Calculated properties

PBEsol run on MnRhCoSi (F-43m), ε_biax = -3% in the (001) plane, all other strains zero finished: density of states within about 0.2 eV of the Fermi level = 0.370 states/eV per atom, mean Fermi velocity = 4.593 10⁵ m/s, spin polarisation near the Fermi level = 32.55 %, largest spin moment on one atom = 3.219 μB, magnetocrystalline anisotropy (positive for an easy axis) = 0.051 meV/atom, magnetocrystalline anisotropy per volume (positive for an easy axis) = 0.724 MJ/m³
r2SCAN run on rock-salt gallium telluride (Fm-3m), at 2 GPa finished: density of states within about 0.2 eV of the Fermi level = 0.373 states/eV per atom, mean Fermi velocity = 11.98 10⁵ m/s
rSCAN run on Cu2HgPbS4 (I-42m) finished: density of states within about 0.2 eV of the Fermi level = 0.239 states/eV per atom
AM05 run on ordered ScP0.2As0.8 (Immm) finished: density of states within about 0.2 eV of the Fermi level = 0.137 states/eV per atom
PBEsol run on RbKCu2F6 (I422), at 4 GPa finished: density of states within about 0.2 eV of the Fermi level = 0.329 states/eV per atom, spin polarisation near the Fermi level = -1.32 %, largest spin moment on one atom = 0.102 μB
HSE06 run on MnPd8 (I4/mmm), (110) in-plane biaxial strain of -1% finished: density of states within about 0.2 eV of the Fermi level = 0.431 states/eV per atom, spin polarisation near the Fermi level = -59.41 %, largest spin moment on one atom = 4.424 μB, energy relative to the unstrained cell = 1.907 meV/atom, mean in-plane stress, positive in tension = -2.079 GPa
PBEsol run on HfCoNiSi3 (R3m), +0.5% biaxial strain in the (0001) plane finished: density of states within about 0.2 eV of the Fermi level = 0.358 states/eV per atom, energy relative to the unstrained cell = 0.522 meV/atom, mean in-plane stress, positive in tension = 1.303 GPa
PBEsol run on Mn7Ge (Fm-3m) (remark: doubtful) finished: density of states within about 0.2 eV of the Fermi level = 1.229 states/eV per atom, spin polarisation near the Fermi level = 14.98 %, largest spin moment on one atom = 1.665 μB
PBEsol run on Mn2TaS4 (C2/m) finished: density of states within about 0.2 eV of the Fermi level = 0.699 states/eV per atom, spin polarisation near the Fermi level = -22.17 %, largest spin moment on one atom = 2.252 μB
r2SCAN run on SrCuSe2 (Cmcm) finished: density of states within about 0.2 eV of the Fermi level = 0.143 states/eV per atom
BEEF-vdW run on V5Ge (Cmmm) (remark: doubtful: the average over energy may be far from the value at the Fermi level itself, and can even change the other way) finished: density of states within about 0.2 eV of the Fermi level = 0.963 states/eV per atom
LAK run on RuCoIr6 (P4/mmm), at 10 GPa finished: density of states within about 0.2 eV of the Fermi level = 1.007 states/eV per atom
r2SCAN run on Co2Cu4AgMg (Pmm2), on the lattice of Co2Cu4AgAl finished: density of states within about 0.2 eV of the Fermi level = 0.398 states/eV per atom, spin polarisation near the Fermi level = -34.75 %, largest spin moment on one atom = 1.751 μB
r2SCAN run on Co3PtGe4 (C2/m), cell parameters taken from Co3NiGe4 finished: density of states within about 0.2 eV of the Fermi level = 0.390 states/eV per atom, shear modulus (Hill average) = 89.57 GPa, Young's modulus (Hill average) = 235.4 GPa, Poisson's ratio (Hill average) = 0.314, longitudinal speed of sound in a polycrystal = 5.596 km/s, transverse speed of sound in a polycrystal = 2.913 km/s
r²SCAN+D3(BJ) run on CaPt2ZnGe (P4/nmm) finished: density of states within about 0.2 eV of the Fermi level = 0.455 states/eV per atom
PBEsol run on Ru2CoSi (F-43m) finished: density of states within about 0.2 eV of the Fermi level = 1.403 states/eV per atom, mean Fermi velocity = 2.080 10⁵ m/s, spin polarisation near the Fermi level = -19.54 %, largest spin moment on one atom = 1.341 μB
PBEsol run on BaRuPF (P4/nmm), under uniaxial strain of -1% in the [100] direction finished: density of states within about 0.2 eV of the Fermi level = 0.272 states/eV per atom, energy relative to the unstrained cell = 0.704 meV/atom, uniaxial stress, positive in tension = -1.200 GPa
MS1 run on Si2C3 (Imma), +2.4% biaxial strain in the (010) plane, other dimensions held (remark: doubtful: the k-mesh, or the interpolation on it, may be too coarse) finished: density of states within about 0.2 eV of the Fermi level = 0.212 states/eV per atom
rSCAN run on CsHfI3 (P6_3/mmc) finished: density of states within about 0.2 eV of the Fermi level = 0.545 states/eV per atom
r2SCAN run on Mg8Al (I4/mmm) finished: density of states within about 0.2 eV of the Fermi level = 0.357 states/eV per atom, shear modulus (Hill average) = 25.03 GPa, Young's modulus (Hill average) = 62.79 GPa, elastic constant C11 = 81.09 GPa, elastic constant C12 = 14.74 GPa, elastic constant C13 = 31.22 GPa
HSE12s run on Sc2HfIn (P4/mmm) finished: density of states within about 0.2 eV of the Fermi level = 0.822 states/eV per atom, mean Fermi velocity = 3.725 10⁵ m/s, shear modulus (Hill average) = 44.42 GPa, Young's modulus (Hill average) = 112.0 GPa, elastic constant C11 = 144.3 GPa, elastic constant C12 = 20.07 GPa
r2SCAN run on UCoGa (P-62m), ε_biax = +2.4% in the (0001) plane, all other strains zero (remark: doubtful) finished: density of states within about 0.2 eV of the Fermi level = 0.700 states/eV per atom, spin polarisation near the Fermi level = 8.77 %, largest spin moment on one atom = 1.933 μB, energy relative to the unstrained cell = 13.95 meV/atom, mean in-plane stress, positive in tension = 5.340 GPa
r2SCAN run on ordered Hf0.5Ti0.5WSi2 (Pmmm) finished: density of states within about 0.2 eV of the Fermi level = 0.501 states/eV per atom
LAK run on IrRu7 (Fm-3m) finished: density of states within about 0.2 eV of the Fermi level = 0.960 states/eV per atom